DFT results

Si(100)-(2×1), with one H on each dimer atom, after adding 5.1 HF per nm², one impact of a neutral 25 eV Ar atom, θ = 0° from the surface normal, impact parameter b = 1.55 Å (F, height 0.4 Å) and 1.44 Å (Si, depth 0.5 Å), T_slab = 0 K, depth = 0 at the topmost host atom, negative above / r2SCAN molecular dynamics (remark: one trajectory, not a mean) / distance of the incident particle from the nearest target atom 32.3 fs into the simulation: 1.96 Å / distance of the incident particle from the nearest target atom 39.9 fs into the simulation: 1.93 Å / distance of the incident particle from the nearest target atom 93.1 fs into the simulation: 2.53 Å / distance of the incident particle from the nearest target atom 201.8 fs into the simulation: 2.71 Å / distance of the incident particle from the nearest target atom 327.3 fs into the simulation: 2.58 Å / distance of the incident particle from the nearest target atom 423.6 fs into the simulation: 3.29 Å